At the r2SCAN+D4 level, Pt₂Te (Cmcm, No. 63) shows a V/N of 20.9 Å3/atom.

According to r²SCAN, Zr₃Ru₅SiSb₂ (P3m1, No. 156) has a V/N of 17.0 Å3/atom.

According to r²SCAN, Li₃UO₃N (C2/m, No. 12) has a formation energy of -2.33 eV atom⁻¹.

At the r2SCAN+rVV10 level, the BPH₄(010) surface (Amm2, No. 38) shows a surface energy per unit area of 0.11 J/m^2.

According to HSE06 with spin-orbit coupling where it matters, at 300 K, CaCdSi₂As₄ (I4̄, No. 82) (carriers: holes) has a m*_DOS,h (HSE06) of 0.32 m_0.

According to r²SCAN, half-Heusler ZrPtSn has an incompressibility of 146 GPa.

According to r2SCANh, Ag2CdGeS4 (Pmn21) has a clamped-ion dielectric permittivity ε(∞) of 5.78, a minimum optical phonon frequency at q = 0 of 30 cm⁻¹ and a maximum zone-center phonon frequency with LO-TO splitting of 413 cm⁻¹.

At the r²SCAN level, Nb₃VNi₂ (Fmm2, No. 42) shows a net magnetic moment μ of 0.15 μB per atom.

At the r2SCAN+rVV10 level, the Pt₂B(011̄2) surface (R3̄m, No. 166) shows a work function φ of 5.48 eV.

According to r²SCAN, CuIn₇Se₁₀ (P1, No. 1) has a mass per unit volume of 5.09 g/cm3, a ΔE vs. competing phases of 39 meV per atom and a cohesive energy of 3.18 eV atom⁻¹.

At the r2SCAN+rVV10 level, Ba₄HfBi₄ (P4̄3n, No. 218) shows a net magnetic moment μ of 0.00 μB per atom.

According to r²SCAN, HfZrAs₂ (R3̄m, No. 166) has a shear modulus G of 68 GPa and a Young's modulus of elasticity of 173 GPa.

According to r2SCAN+rVV10, BaPr3Cu4 (Pmmm) has a formation energy of -0.08 eV atom⁻¹.

At the r2SCAN+rVV10 level, GeSi₅ (Pmma, No. 51) shows an incompressibility of 95 GPa.

According to r2SCAN, for the best-conducting or the mean polarisation, In₂GeTe₃ (Immm, No. 71) (remark: above a zero of ε1 at 1.68 eV that is too damped to count) has a ħω_p of the lowest plasmon (most conductive polarisation or polarisation average) of 14.53 eV.

At the r2SCAN's bands fitted to HSE06's (with spin-orbit coupling) level, Ti₃Nb₃SbTe₁₃ (R3m, No. 160) (temperature: 600, bands: hse06, carriers: holes, doping: 21) shows a SOC-included HSE06 gap of the input bands of 0.86 eV.